Relaxed structures from a DFT study of Os on Ti's site at the I2 stacking fault on (0001) in Ti (P63/mmc)

They can include metastable forms and reference structures, such as a clean host or a free molecule. Learned potentials proposed many of the starting structures, and made any amorphous part.

A guest at one site (OsTi119), relaxed in r2SCAN:
120
Lattice="8.8077 -5.0851 0 0 10.1703 0 -1.468 -0.8475 23.2781" pbc="T T T"
Ti 5.872 -3.389 2.249
Ti 4.375 -0.829 2.237
Ti 0.041 1.655 2.217
Ti 7.396 4.223 2.217
Ti 2.907 6.798 2.237
Ti 1.424 -0.82 2.283
Ti 7.336 -0.845 2.266
Ti 2.971 1.723 2.305
Ti 5.875 1.717 2.3
Ti 1.451 4.227 2.3
Ti 4.401 4.242 2.266
Ti -0.006 6.738 2.305
Ti 4.399 -2.539 4.56
Ti 7.351 -2.541 4.563
Ti -0.007 0.006 4.553
Ti 2.935 0.002 4.582
Ti 5.858 -0.004 4.57
Ti 1.457 2.534 4.59
Ti 4.392 2.56 4.608
Ti 7.342 2.557 4.59
Ti -0.021 5.088 4.608
Ti 2.933 5.1 4.57
Ti 5.876 5.076 4.564
Ti 1.466 7.629 4.583
Ti 5.872 -3.389 6.905
Ti 7.326 -0.852 6.917
Ti 1.464 -0.844 6.916
Ti 4.396 -0.842 6.913
Ti -0.011 1.708 6.918
Ti 2.925 1.694 6.929
Ti 5.871 1.693 6.919
Ti 1.471 4.24 6.918
Ti 7.324 4.241 6.918
Ti 4.401 4.253 6.918
Ti -0.005 6.791 6.929
Ti 2.928 6.785 6.914
Ti -0.004 0.003 9.247
Ti 4.401 -2.539 9.251
Ti 7.332 -2.54 9.259
Ti 2.931 0.002 9.262
Ti 5.866 0.005 9.257
Ti 1.462 2.546 9.262
Ti 4.398 2.548 9.259
Ti 7.332 2.547 9.262
Ti -0.005 5.089 9.259
Ti 2.927 5.089 9.259
Ti 5.867 5.09 9.259
Ti 1.464 7.631 9.262
Ti 7.337 -4.235 11.61
Ti 2.934 -1.693 11.613
Ti 5.867 -1.691 11.612
Ti 1.464 0.85 11.609
Ti 4.399 0.853 11.608
Ti 7.335 0.851 11.61
Ti -0.005 3.397 11.609
Ti 2.931 3.394 11.614
Ti 5.866 3.396 11.613
Ti 1.464 5.936 11.614
Ti 4.399 5.939 11.607
Ti -0.005 8.482 11.608
Ti 1.463 -0.848 13.95
Ti -0.005 1.703 13.95
Ti -0.002 6.789 13.949
Ti 5.863 -3.392 13.951
Ti 4.399 -0.839 13.954
Ti 7.339 -0.846 13.951
Ti 2.937 1.699 13.952
Ti 5.864 1.699 13.951
Ti 1.459 4.24 13.956
Ti 4.4 4.25 13.953
Ti 7.341 4.239 13.957
Ti 2.94 6.78 13.957
Ti 7.332 -4.229 16.286
Ti 2.931 -1.692 16.291
Ti 5.861 -1.698 16.286
Ti 1.462 0.848 16.274
Ti 4.404 0.846 16.29
Ti 7.338 0.856 16.273
Ti 0.004 3.394 16.291
Ti 2.936 3.404 16.287
Ti 5.862 3.396 16.286
Ti 1.465 5.939 16.291
Ti 4.403 5.935 16.304
Ti -0.005 8.481 16.292
Ti 5.887 -3.387 18.621
Ti 4.392 -0.854 18.616
Ti 1.47 -0.844 18.602
Ti 7.318 -0.843 18.58
Ti -0.009 1.684 18.595
Ti 2.923 1.714 18.58
Ti 5.878 1.711 18.595
Ti 4.411 4.226 18.622
Ti 7.333 4.244 18.634
Ti 1.469 4.254 18.617
Ti -0.001 6.78 18.602
Ti 2.931 6.785 18.627
Ti 5.868 -1.694 20.931
Ti 7.334 0.805 20.891
Ti 1.504 0.876 20.892
Ti 4.409 0.869 20.895
Ti -0.014 3.379 20.895
Ti 2.935 3.395 20.932
Ti 4.406 5.934 20.946
Ti -0.042 8.502 20.912
Ti 7.383 -4.28 20.98
Ti 2.908 -1.675 20.959
Ti 5.932 3.376 20.98
Ti 1.439 5.95 20.959
Ti 5.821 -3.348 23.235
Ti 1.271 -0.768 23.233
Ti 4.369 -0.799 23.234
Ti 5.852 1.648 23.234
Ti 0.032 1.738 23.234
Ti 2.934 1.68 23.234
Ti -1.455 4.25 23.234
Ti 1.41 4.245 23.234
Ti 4.343 4.263 23.235
Os 6.919 4.482 23.237
Ti 2.885 6.811 23.233
Ti -0.167 6.912 23.233

A guest at one site (OsTi119), relaxed in r2SCAN:
120
Lattice="8.8077 -5.0851 0 0 10.1703 0 -1.468 -0.8475 23.2781" pbc="T T T"
Ti 7.346 -0.877 2.217
Ti 7.391 4.267 2.178
Ti 2.913 6.8 2.217
Ti 5.825 -3.364 2.294
Ti 1.447 -0.786 2.274
Ti 4.381 -0.84 2.284
Ti 0.042 1.647 2.274
Ti 2.989 1.726 2.296
Ti 5.879 1.704 2.286
Ti 1.463 4.214 2.284
Ti 4.415 4.24 2.286
Ti -0.001 6.727 2.294
Ti 4.383 -2.554 4.59
Ti 7.347 -2.528 4.567
Ti -0.011 -0.006 4.561
Ti 2.934 0.014 4.595
Ti 5.887 -0.012 4.561
Ti 1.479 2.535 4.595
Ti 4.396 2.538 4.614
Ti 7.34 2.568 4.574
Ti -0.02 5.073 4.59
Ti 2.932 5.105 4.561
Ti 5.894 5.073 4.574
Ti 1.484 7.627 4.567
Ti 5.882 -3.395 6.917
Ti 1.476 -0.856 6.921
Ti 7.332 -0.855 6.918
Ti 4.407 -0.838 6.916
Ti -0.003 1.707 6.921
Ti 2.927 1.69 6.938
Ti 5.885 1.688 6.914
Ti 1.478 4.235 6.916
Ti 7.328 4.231 6.92
Ti 4.404 4.253 6.914
Ti 0.001 6.792 6.917
Ti 2.925 6.778 6.918
Ti 0.004 0.003 9.244
Ti 4.409 -2.541 9.253
Ti 7.337 -2.542 9.263
Ti 2.934 -0.002 9.267
Ti 5.869 0 9.259
Ti 1.465 2.543 9.267
Ti 4.408 2.545 9.258
Ti 7.339 2.543 9.261
Ti 0.004 5.089 9.253
Ti 2.934 5.083 9.259
Ti 5.872 5.085 9.261
Ti 1.467 7.626 9.263
Ti 7.344 -4.238 11.607
Ti 2.941 -1.697 11.611
Ti 5.872 -1.693 11.619
Ti 1.468 0.848 11.616
Ti 7.343 0.848 11.606
Ti 4.406 0.85 11.611
Ti 0.001 3.396 11.611
Ti 2.939 3.391 11.611
Ti 5.873 3.391 11.619
Ti 1.47 5.933 11.619
Ti 4.406 5.936 11.606
Ti 0.001 8.48 11.607
Ti 1.47 -0.859 13.949
Ti -0.009 1.703 13.949
Ti 5.873 -3.399 13.951
Ti 4.397 -0.84 13.958
Ti 7.35 -0.839 13.957
Ti 2.949 1.703 13.954
Ti 5.876 1.687 13.953
Ti 1.471 4.229 13.958
Ti 4.399 4.246 13.953
Ti 7.352 4.245 13.959
Ti -0.008 6.786 13.951
Ti 2.949 6.785 13.957
Ti 7.339 -4.231 16.29
Ti 2.942 -1.688 16.295
Ti 5.87 -1.7 16.284
Ti 1.466 0.847 16.261
Ti 4.417 0.844 16.297
Ti 7.343 0.856 16.294
Ti 0.009 3.393 16.295
Ti 2.939 3.404 16.297
Ti 5.867 3.388 16.282
Ti 1.463 5.934 16.284
Ti 4.413 5.931 16.294
Ti 0.004 8.472 16.29
Ti 5.882 -3.372 18.619
Ti 4.424 -0.86 18.628
Ti 7.319 -0.859 18.601
Ti 1.468 -0.829 18.591
Ti 0.016 1.686 18.591
Ti 2.927 1.69 18.577
Ti 5.875 1.727 18.614
Ti 4.432 4.225 18.614
Ti 7.329 4.232 18.629
Ti 1.468 4.262 18.628
Ti 0.02 6.781 18.619
Ti 2.915 6.769 18.601
Ti 7.386 -4.285 20.924
Ti 2.914 -1.685 20.913
Ti 7.34 0.796 20.903
Ti 1.523 0.88 20.901
Ti 4.414 0.858 20.912
Ti -0.002 3.367 20.913
Ti 2.95 3.394 20.912
Ti 4.359 5.959 20.903
Ti -0.018 8.539 20.924
Ti 5.878 -1.724 20.981
Ti 5.93 3.424 21.026
Ti 1.445 5.953 20.981
Ti 5.904 -3.565 23.234
Ti 2.941 -3.344 23.235
Ti 4.365 -0.853 23.235
Ti 1.432 -0.794 23.234
Ti 0.028 1.638 23.234
Ti 5.863 1.603 23.235
Ti 2.971 1.716 23.235
Ti -1.426 4.219 23.235
Ti 1.444 4.208 23.235
Os 7.197 4.156 23.245
Ti 4.319 4.277 23.235
Ti -0.136 6.896 23.234

A guest at one site (OsTi119), relaxed in r2SCAN:
120
Lattice="8.8077 -5.0851 0 0 10.1703 0 -1.468 -0.8475 23.2781" pbc="T T T"
Ti 4.396 -2.515 0.018
Ti 0.02 5.065 0.018
Ti 4.346 2.509 0.067
Ti 5.909 -3.384 2.28
Ti 7.337 -0.894 2.28
Ti 1.437 -0.792 2.28
Ti 4.375 -0.675 2.279
Ti 0.032 1.641 2.28
Ti 5.958 1.653 2.278
Os 3.068 1.771 2.274
Ti 1.602 4.127 2.279
Ti 7.3 4.215 2.28
Ti 4.41 4.334 2.278
Ti 0.024 6.81 2.28
Ti 2.894 6.801 2.28
Ti 4.398 -2.513 4.533
Ti 4.349 2.511 4.48
Ti 0.022 5.066 4.533
Ti 7.359 -2.554 4.6
Ti -0.055 -0.031 4.607
Ti 2.894 0.044 4.586
Ti 5.912 -0.026 4.608
Ti 1.485 2.484 4.586
Ti 7.326 2.536 4.601
Ti 2.934 5.134 4.608
Ti 5.859 5.077 4.601
Ti 1.467 7.65 4.6
Ti 5.85 -3.377 6.897
Ti 4.391 -0.867 6.904
Ti 1.452 -0.837 6.928
Ti 7.36 -0.836 6.915
Ti 0.001 1.676 6.928
Ti 2.947 1.702 6.884
Ti 5.842 1.709 6.907
Ti 1.445 4.237 6.904
Ti 4.401 4.205 6.907
Ti 7.35 4.244 6.937
Ti 0 6.755 6.897
Ti 2.956 6.792 6.915
Ti 7.34 2.537 9.249
Ti 5.867 5.089 9.249
Ti 4.4 -2.542 9.259
Ti 7.334 -2.545 9.251
Ti -0.003 -0.001 9.282
Ti 2.935 -0.005 9.259
Ti 5.867 0 9.251
Ti 1.463 2.545 9.259
Ti 4.406 2.544 9.26
Ti -0.001 5.082 9.259
Ti 2.933 5.082 9.251
Ti 1.463 7.624 9.251
Ti 7.334 -4.236 11.611
Ti 2.931 -1.694 11.609
Ti 5.871 -1.692 11.601
Ti 4.403 0.846 11.607
Ti 7.336 0.846 11.607
Ti 1.472 0.85 11.609
Ti -0.002 3.385 11.609
Ti 2.934 3.391 11.607
Ti 5.875 3.392 11.6
Ti 1.47 5.931 11.601
Ti 4.4 5.93 11.607
Ti -0.001 8.47 11.611
Ti 5.868 -3.383 13.949
Ti 4.408 -0.85 13.946
Ti 5.872 1.701 13.947
Ti 1.467 4.243 13.946
Ti 4.409 4.235 13.947
Ti 0.004 6.774 13.949
Ti 7.332 -0.851 13.952
Ti 1.468 -0.842 13.95
Ti 0.005 1.692 13.95
Ti 2.932 1.693 13.951
Ti 7.333 4.234 13.951
Ti 2.928 6.776 13.952
Ti 7.338 -4.229 16.278
Ti 2.937 -1.69 16.282
Ti 5.865 -1.697 16.293
Ti 1.462 0.844 16.299
Ti 4.407 0.843 16.282
Ti 7.338 0.854 16.286
Ti 0.005 3.389 16.282
Ti 2.934 3.396 16.282
Ti 5.862 3.385 16.29
Ti 1.462 5.928 16.293
Ti 4.408 5.928 16.286
Ti 0.006 8.47 16.278
Ti 5.867 -3.4 18.608
Ti 1.469 -0.857 18.602
Ti 4.392 -0.843 18.606
Ti 7.349 -0.845 18.599
Ti -0.008 1.702 18.602
Ti 2.945 1.701 18.597
Ti 5.87 1.679 18.61
Ti 1.466 4.226 18.606
Ti 4.389 4.244 18.61
Ti 7.347 4.242 18.577
Ti -0.012 6.781 18.608
Ti 2.942 6.788 18.599
Ti 7.34 -4.254 20.918
Ti 2.926 -1.711 20.944
Ti 5.892 -1.684 20.921
Ti 4.378 0.861 20.94
Ti -0.019 3.39 20.944
Ti 2.934 3.361 20.94
Ti 5.881 3.396 20.898
Ti 1.488 5.945 20.921
Ti -0.014 8.484 20.918
Ti 7.341 0.825 20.953
Ti 1.479 0.854 20.95
Ti 4.385 5.945 20.953
Ti 5.893 -3.397 23.231
Ti 4.451 -0.875 23.219
Ti 1.424 -0.798 23.243
Ti 0.021 1.633 23.243
Ti 5.859 1.693 23.229
Ti 4.396 4.228 23.229
Ti 7.284 4.206 23.219
Ti 1.467 4.292 23.219
Ti 0.004 6.803 23.231

A guest at one site (OsTi119), relaxed in r2SCAN:
120
Lattice="8.8077 -5.0851 0 0 10.1703 0 -1.468 -0.8475 23.2781" pbc="T T T"
Ti 5.827 -3.363 2.266
Ti 7.345 -0.872 2.325
Ti 1.443 -0.791 2.296
Ti 4.386 -0.839 2.281
Ti 0.037 1.645 2.296
Ti 2.992 1.728 2.26
Ti 5.883 1.704 2.28
Ti 1.466 4.218 2.281
Ti 4.417 4.243 2.28
Ti 0.001 6.728 2.266
Ti 2.917 6.797 2.325
Ti 7.392 4.268 2.373
Ti 7.346 -2.673 4.596
Ti 4.386 -2.503 4.592
Os -0.124 -0.071 4.574
Ti 5.848 -0.01 4.597
Ti 2.908 0.062 4.595
Ti 1.508 2.487 4.595
Ti 7.346 2.465 4.598
Ti 4.439 2.563 4.592
Ti 0.025 5.05 4.592
Ti 2.915 5.07 4.597
Ti 5.807 5.13 4.598
Ti 1.358 7.698 4.596
Ti 7.397 4.271 6.822
Ti 5.821 -3.361 6.929
Ti 7.35 -0.869 6.887
Ti 1.437 -0.791 6.888
Ti 4.381 -0.846 6.92
Ti 0.034 1.64 6.888
Ti 2.988 1.725 6.949
Ti 5.876 1.709 6.921
Ti 1.458 4.217 6.92
Ti 4.418 4.234 6.921
Ti 0 6.722 6.929
Ti 2.923 6.8 6.887
Ti 7.35 -2.541 9.24
Ti 0.001 0.001 9.216
Ti 5.87 -0.003 9.227
Ti 7.338 2.562 9.246
Ti 2.932 5.086 9.227
Ti 5.888 5.074 9.246
Ti 1.475 7.636 9.24
Ti 4.399 -2.55 9.262
Ti 2.929 -0.008 9.263
Ti 1.458 2.541 9.263
Ti 4.402 2.541 9.283
Ti -0.009 5.085 9.262
Ti 7.339 -4.235 11.596
Ti 2.932 -1.697 11.608
Ti 5.875 -1.692 11.594
Ti 1.471 0.85 11.606
Ti 4.408 0.843 11.61
Ti 7.334 0.851 11.597
Ti -0.003 3.388 11.608
Ti 2.934 3.396 11.61
Ti 5.88 3.395 11.608
Ti 1.471 5.934 11.594
Ti 4.404 5.926 11.597
Ti 0.002 8.473 11.596
Ti 5.873 -3.387 13.939
Ti 4.408 -0.851 13.947
Ti 1.469 -0.845 13.944
Ti 7.335 -0.847 13.942
Ti 0.003 1.695 13.944
Ti 2.935 1.694 13.945
Ti 5.875 1.7 13.946
Ti 1.467 4.243 13.947
Ti 4.409 4.238 13.946
Ti 7.342 4.239 13.939
Ti 0.004 6.78 13.939
Ti 2.934 6.776 13.942
Ti 7.34 -4.24 16.277
Ti 2.937 -1.698 16.279
Ti 5.877 -1.693 16.284
Ti 1.472 0.85 16.282
Ti 4.403 0.849 16.279
Ti 7.342 0.845 16.276
Ti -0.002 3.393 16.279
Ti 2.937 3.389 16.279
Ti 5.876 3.393 16.284
Ti 1.472 5.936 16.284
Ti 4.403 5.936 16.276
Ti -0.003 8.477 16.277
Ti 5.872 -3.395 18.594
Ti 1.469 -0.854 18.592
Ti 4.4 -0.844 18.6
Ti 7.345 -0.843 18.603
Ti -0.005 1.7 18.592
Ti 2.944 1.7 18.601
Ti 5.874 1.691 18.595
Ti 1.469 4.233 18.6
Ti 4.401 4.242 18.595
Ti 7.346 4.241 18.607
Ti -0.004 6.783 18.594
Ti 2.942 6.783 18.603
Ti 7.339 -4.23 20.924
Ti 2.94 -1.686 20.93
Ti 5.867 -1.701 20.923
Ti 1.463 0.845 20.905
Ti 4.417 0.843 20.931
Ti 7.342 0.858 20.926
Ti 0.009 3.389 20.93
Ti 2.938 3.404 20.931
Ti 5.866 3.387 20.92
Ti 1.46 5.931 20.923
Ti 4.414 5.93 20.926
Ti 0.006 8.471 20.924
Ti 7.327 -0.855 23.236
Ti 1.466 -0.837 23.238
Ti 0.008 1.688 23.238
Ti 2.932 1.693 23.219
Ti 2.923 6.773 23.236
Ti 5.883 -3.379 23.256
Ti 4.418 -0.855 23.265
Ti 5.874 1.719 23.253
Ti 4.426 4.228 23.253
Ti 7.334 4.234 23.27
Ti 1.468 4.254 23.265
Ti 0.015 6.784 23.256

A guest at one site (OsTi119, net moment 0.6 μB), relaxed in r2SCAN:
120
Lattice="8.8077 -5.0851 0 0 10.1703 0 -1.468 -0.8475 23.2781" pbc="T T T"
Ti 5.876 -3.371 2.305
Ti 1.469 -0.825 2.284
Ti 4.381 -0.844 2.315
Ti 7.343 -0.847 2.309
Ti -0.015 1.697 2.288
Ti 2.939 1.696 2.304
Ti 5.859 1.717 2.315
Ti 4.388 4.229 2.284
Ti 7.347 4.225 2.26
Ti 1.461 4.253 2.287
Ti -0.012 6.771 2.305
Ti 2.953 6.785 2.26
Ti 7.363 -2.551 4.637
Ti 4.393 -2.542 4.614
Ti -0.048 -0.022 4.569
Ti 5.877 -0.001 4.622
Ti 1.497 2.527 4.573
Ti 7.335 2.555 4.614
Ti 0.021 5.072 4.637
Ti 2.933 5.14 4.569
Ti 5.869 5.072 4.565
Ti 1.48 7.639 4.566
Ti 2.88 0.059 4.669
Ti 4.326 2.564 4.669
Ti 5.92 -3.433 6.922
Ti 1.424 -0.923 6.914
Ti 4.445 -0.876 6.91
Ti 7.409 -0.886 6.93
Os 3.33 1.469 6.934
Ti 0.26 1.605 6.926
Ti 5.918 1.676 6.91
Ti 1.678 4.061 6.925
Ti 4.449 4.316 6.914
Ti 7.346 4.267 6.937
Ti 0.062 6.762 6.921
Ti 2.914 6.762 6.938
Ti 7.359 -2.563 9.225
Ti 4.4 -2.519 9.245
Ti 2.881 0.031 9.165
Ti 5.857 0.008 9.215
Ti 7.316 2.537 9.245
Ti 4.353 2.577 9.166
Ti 0.029 5.079 9.224
Ti -0.052 -0.016 9.295
Ti 1.456 2.547 9.31
Ti 2.924 5.142 9.296
Ti 5.843 5.094 9.291
Ti 1.445 7.646 9.29
Ti 4.372 0.868 11.535
Ti 7.326 -4.209 11.62
Ti 2.918 -1.672 11.576
Ti 5.867 -1.68 11.593
Ti 1.461 0.84 11.595
Ti 7.327 0.847 11.589
Ti 0 3.392 11.593
Ti 2.942 3.404 11.592
Ti 5.844 3.398 11.581
Ti 1.438 5.935 11.624
Ti 4.39 5.96 11.63
Ti -0.03 8.477 11.628
Ti 1.455 -0.843 13.943
Ti 4.387 -0.828 13.919
Ti 7.332 -0.836 13.939
Ti 2.931 1.705 13.929
Ti 5.853 1.698 13.918
Ti 1.46 4.24 13.948
Ti 4.389 4.251 13.946
Ti 7.316 4.25 13.948
Ti 2.919 6.805 13.948
Ti 5.859 -3.368 13.953
Ti -0.01 1.705 13.951
Ti -0.03 6.785 13.955
Ti 7.325 -4.23 16.282
Ti 2.927 -1.684 16.275
Ti 5.86 -1.683 16.271
Ti 1.46 0.857 16.273
Ti 4.392 0.859 16.267
Ti 7.321 0.855 16.279
Ti -0.015 3.404 16.277
Ti 2.921 3.395 16.279
Ti 5.862 3.393 16.268
Ti 1.459 5.942 16.275
Ti 4.391 5.943 16.282
Ti -0.011 8.489 16.28
Ti 5.861 -3.374 18.598
Ti 1.459 -0.835 18.595
Ti 4.4 -0.84 18.588
Ti 7.325 -0.844 18.598
Ti -0.002 1.7 18.591
Ti 2.924 1.698 18.595
Ti 5.859 1.706 18.594
Ti 4.399 4.244 18.59
Ti 7.325 4.241 18.595
Ti 1.459 4.251 18.595
Ti -0.007 6.785 18.592
Ti 2.922 6.787 18.598
Ti 7.335 -4.226 20.916
Ti 2.936 -1.682 20.919
Ti 5.855 -1.684 20.932
Ti 4.396 0.846 20.919
Ti 1.455 0.857 20.931
Ti 7.337 0.857 20.92
Ti -0.01 3.391 20.916
Ti 2.934 3.397 20.917
Ti 5.859 3.397 20.925
Ti 1.457 5.944 20.927
Ti 4.397 5.934 20.921
Ti -0.004 8.477 20.918
Ti 2.942 -3.373 23.24
Ti 5.868 -3.389 23.242
Ti 1.468 -0.853 23.241
Ti -1.465 -0.836 23.226
Ti 7.338 -0.841 23.241
Ti -0.009 1.702 23.247
Ti 2.943 1.702 23.242
Ti 5.863 1.685 23.239
Ti 1.462 4.233 23.227
Ti 4.389 4.252 23.246
Ti -0.019 6.789 23.247
Ti 4.39 -0.837 23.262

A guest at one site (OsTi119), relaxed in r2SCAN:
120
Lattice="8.8077 -5.0851 0 0 10.1703 0 -1.468 -0.8475 23.2781" pbc="T T T"
Ti 5.869 -3.449 2.296
Ti 1.459 -0.905 2.295
Ti 4.435 -0.844 2.287
Ti 7.294 -0.844 2.296
Ti 5.862 1.628 2.292
Ti 0.032 1.698 2.295
Ti 2.889 1.699 2.295
Ti 1.464 4.167 2.306
Ti 4.444 4.245 2.291
Ti 7.302 4.25 2.288
Ti 0.04 6.783 2.277
Ti 2.891 6.789 2.304
Ti 7.324 2.514 4.544
Ti 4.403 -2.552 4.574
Ti 7.352 -2.572 4.58
Ti -0.003 -0.012 4.605
Ti 2.939 -0.036 4.577
Ti 4.391 2.526 4.562
Ti -0.015 5.063 4.555
Ti 2.926 5.054 4.577
Ti 5.854 -0.036 4.692
Ti 1.436 2.493 4.707
Ti 5.868 5.063 4.69
Ti 1.442 7.622 4.689
Ti 5.824 -3.289 6.924
Ti 7.41 -0.955 6.945
Ti 3.036 1.636 6.92
Ti 5.871 1.777 6.915
Ti 7.473 4.11 6.91
Ti 4.327 4.159 6.928
Ti 1.449 4.286 6.938
Ti -0.112 6.64 6.881
Ti 3.01 6.704 6.912
Ti 4.261 -0.908 6.966
Ti 1.426 -0.726 6.958
Ti -0.148 1.547 7.039
Ti 5.913 5.08 9.134
Ti 1.461 7.551 9.106
Ti 5.84 0.003 9.186
Ti 1.461 2.545 9.192
Ti 4.384 -2.552 9.308
Ti 7.303 -2.5 9.318
Os -0.069 0.003 9.307
Ti 2.736 -0.021 9.333
Ti 4.385 2.525 9.292
Ti 7.333 2.534 9.252
Ti -0.005 5.067 9.295
Ti 2.954 5.061 9.276
Ti 0.087 8.579 11.423
Ti 7.37 -4.231 11.538
Ti 5.922 -1.659 11.627
Ti 4.393 0.842 11.592
Ti 7.333 0.905 11.578
Ti 2.9 3.395 11.6
Ti 5.863 3.399 11.599
Ti 4.481 5.922 11.565
Ti 1.505 6.011 11.569
Ti 2.992 -1.712 11.652
Ti 1.485 0.917 11.656
Ti 0.019 3.49 11.657
Ti 5.895 -3.388 13.92
Ti 1.463 -0.84 13.898
Ti -0.008 1.734 13.913
Ti 2.954 1.712 13.944
Ti 5.869 1.706 13.946
Ti 4.42 4.265 13.938
Ti 7.385 4.255 13.872
Ti 0.018 6.839 13.885
Ti 4.411 -0.817 13.952
Ti 7.366 -0.802 13.965
Ti 1.479 4.265 13.953
Ti 2.978 6.784 13.95
Ti 7.359 -4.226 16.261
Ti 2.948 -1.672 16.278
Ti 5.872 -1.68 16.268
Ti 1.465 0.863 16.272
Ti 4.421 0.852 16.287
Ti 7.366 0.874 16.268
Ti 0.013 3.385 16.295
Ti 2.962 3.415 16.271
Ti 5.88 3.416 16.264
Ti 4.415 5.937 16.278
Ti 1.46 5.956 16.257
Ti 0.008 8.478 16.255
Ti 5.887 -3.381 18.579
Ti 1.477 -0.838 18.578
Ti 4.41 -0.85 18.61
Ti 7.34 -0.837 18.583
Ti 0.005 1.693 18.607
Ti 2.933 1.703 18.58
Ti 5.885 1.708 18.584
Ti 1.481 4.25 18.584
Ti 4.414 4.236 18.609
Ti 7.344 4.246 18.573
Ti 0.009 6.783 18.599
Ti 2.936 6.788 18.583
Ti 7.323 -4.251 20.923
Ti 2.918 -1.708 20.926
Ti 5.897 -1.709 20.923
Ti 1.491 0.834 20.922
Ti 7.324 0.834 20.923
Ti 4.408 0.87 20.917
Ti 0.005 3.41 20.92
Ti 2.919 3.378 20.925
Ti 5.897 3.378 20.922
Ti 1.49 5.919 20.922
Ti 4.407 5.956 20.914
Ti 0.003 8.496 20.912
Ti 4.407 -0.854 23.216
Ti 0.001 1.689 23.221
Ti 4.406 4.232 23.216
Ti 0.005 6.777 23.216
Ti 5.865 -3.401 23.254
Ti 1.462 -0.855 23.255
Ti 2.936 1.682 23.252
Ti 5.866 1.687 23.253
Ti -1.465 4.221 23.252
Ti 1.461 4.23 23.26
Ti 2.937 6.763 23.254
Ti -1.465 9.309 23.256
